According to ωB97M-V//r2SCAN+rVV10, the reaction [C2H3O2]* + HfCl4 → Cl* + [C2H3O2]HfCl3 at a full inhibitor layer of acetic acid (bound by AcOH + OH* → C2H3O2* + H2O; 3.4 per nm²), less one molecule per cell, on a-SiO2 with a surface OH coverage of 4.1 per nm² (slab cell with a surface area of 1.45 nm²) (remark: not checked against measurements; one patch of a glass that a learned potential made; the slab has a lower form) has an E_TS − E(separated reactants) of 0.05 eV, a reaction barrier from the adsorbed state of 1.40 eV, a reaction energy with the products still adsorbed, referenced to the separated reactants of -0.92 eV and a ΔE_rxn (separated reactants → separated products) of 0.09 eV. According to rev-vdW-DF2//r2SCAN+rVV10, the reaction HfCp(OMe)3 → C8H13HfO3* + H* (by C-H scission; HfCp(OMe)3 = (cyclopentadienyl)trimethoxohafnium) at a full inhibitor layer of aniline (bound by aniline → C6H6N* + ½ H2; 1.9 per nm²), less one molecule per cell, on clean (0001) facet of Ru (slab cell with a surface area of 1.57 nm²) (remark: not checked against measurements) has an E_TS − E(separated reactants) of -1.03 eV, a reaction barrier from the adsorbed state of 0.34 eV, a ΔE‡ shift of the TS level by the inhibitor (inhibited − uninhibited, best site on each) of 0.81 eV and a reaction energy with the products still adsorbed, referenced to the separated reactants of -2.07 eV. At the r2SCAN+rVV10 level, the reaction N-H* + Ru(PhEt)(Et-chd) → N-Ru(Et-chd)(PhEt·H)* (Ru(PhEt)(Et-chd) = (1-ethyl-1,4-cyclohexadiene)(ethylbenzene)ruthenium) at a full inhibitor layer of acetylacetone (enol) (bound by Hacac + NH2* → C5H7O2* + NH3; 3.4 per nm²), less one molecule per cell, on amorphous Si3N4 surface with 4.3 NH2 nm⁻² and 4.3 NH nm⁻² (slab cell with a surface area of 1.16 nm²) (remark: not checked against measurements; a higher saddle may lie on the way; its edge-sharing tetrahedra may be unusually reactive; one patch of a glass that a learned potential made; the slab has a lower form) shows an E_TS − E(separated reactants) of 2.09 eV, a reaction barrier from the adsorbed state of 2.94 eV and a ΔE‡ shift of the TS level by the inhibitor (inhibited − uninhibited, best site on each) of 1.12 eV. At the rev-vdW-DF2//r2SCAN+rVV10 level, the reaction WCl5 → WCl4* + Cl* at a full inhibitor layer of acetic acid (bound by AcOH → C2H3O2* + ½ H2; 7.4 per nm²) on bare W(110) (1.48 nm² cell) (remark: not checked against measurements; from a constrained structure, not a true saddle) shows an E_TS − E(separated reactants) of 4.30 eV.